Y<sub>3</sub>Ag<sub>2</sub>Zn<sub>4</sub> (space group #12); r2SCAN; stiffness matrix element C<sub>46</sub> -2.3 GPa